DFT results

## tetragonal B2N3Ni2Np3 [I4/mmm]
r2SCAN results
formation enthalpy: -1.1 eV atom⁻¹